The reaction Si3H8(g) → Si3H7* + H* (dissociative adsorption) at neighbouring atoms of two dimers in one row (bare Ge and bare Ge) on clean (001) surface of germanium with 2×1 periodicity (2.56 nm² slab cell) was studied in RPBE//r2SCAN+rVV10 (remark: not checked against measurements), where its adsorption energy before reaction (negative if bound) equals 0.67 eV and its reaction energy ΔE, separated reactants → product equals -0.39 eV.
Within rev-vdW-DF2//r2SCAN+rVV10, the reaction N-H* + Ga(NMe2)3 → N-Ga(NMe2)2* + HNMe2 (first ligand exchange) on β-Si₃N₄(0001) terminated with 6.0 NH₂ and 6.0 NH groups per nm² (periodic cell with a 1.50 nm² cross section) (remark: not checked against measurements) is found to have a reactant adsorption energy (negative if bound) of -0.99 eV, a reaction energy with reactants and products at infinite separation of -0.37 eV, a ΔE from infinitely separated reactants to infinitely separated products for the best of the sites tested of -0.66 eV, a ΔE_rxn from separated reactants to products still adsorbed on the surface of -1.41 eV and an energy required to desorb the gaseous product of 1.05 eV.
Within HSE06-D3(BJ)//r2SCAN+rVV10, the reaction O-WCl4* + H2O2 → O-WCl3(OOH)* + HCl (co-reactant's ligand exchange; following O-H* + WCl5 → O-WCl4* + HCl; the grafted W is bonded to one O and one OH of the surface) on α-cristobalite SiO2(101) with 4.9 single silanols per nm² (1.63 nm² cell) (remark: not checked against measurements) is found to have an adsorption energy before reaction (negative if bound) of -1.21 eV, an energy of the separated products relative to the separated reactants of 0.03 eV, an E_rxn at the most stable site found (separated products vs. separated reactants) of -0.21 eV, a reaction energy to the adsorbed product state, referenced to the separated reactants, before desorption of -0.23 eV and a ΔE_des of the gaseous product of 0.25 eV.
Within r2SCAN+rVV10, the reaction O-H* + PCl3 → O-PCl2* + HCl (first ligand exchange) on (-111) surface of monoclinic HfO₂, hydroxylated with 2.3 terminal and 2.3 bridging OH per nm² (periodic cell with a 1.31 nm² cross section) (remark: not checked against measurements) is found to have a reactant adsorption energy (negative if bound) of -0.93 eV and a reaction energy with reactants and products at infinite separation of -1.37 eV.
The etch step Cl2(g) → Cl (on a further Si) + Cl (on its neighbour Si), with the surface's Si-Si and Si-Si parted, and Si-H formed (the first reaction of Cl2 near the Si-Si back bond of (*Si)3SiH) on (111) surface of silicon with one H atop every top-layer Si atom (lateral cell area of 1.15 nm²) was studied in rev-vdW-DF2//r2SCAN+rVV10 (remark: not checked against measurements), where its adsorption energy before reaction (negative if bound) equals -0.25 eV and its ΔE_rxn (separated reactants → product) equals -1.00 eV.